Calculated properties

Crystal  Space group  Case  Functional  Spin–orbit-corrected G₀W₀(r²SCAN) bandgap [eV]  Exchange splitting of the conduction band edge from G0W0 on top of r2SCAN including spin-orbit coupling [eV]  r2SCAN+G0W0+SOC separation between the conduction band edge and the lowest unoccupied d state [eV]
BaMn(CO₃)₂  R3̄  start: r²SCAN  spin-polarised G₀W₀@r2SCAN (with PBEsol+U's spin-orbit coupling added)  6.08  0.00  0.00
CdMn₃O₄  Pm3̄m  start: r²SCAN  spin-polarised G₀W₀@r2SCAN (with PBE+U's spin-orbit coupling added)  2.19  0.00  2.93
ilmenite-type CoMnO₃  -  start: r²SCAN  spin-polarised G₀W₀@r2SCAN (with PBEsol+U's spin-orbit coupling added)  1.18  0.34  0.00
MnNbO₃  P1̄  start: r²SCAN  spin-polarised G₀W₀@r2SCAN (with PBEsol+U's spin-orbit coupling added)  1.63  0.00  0.00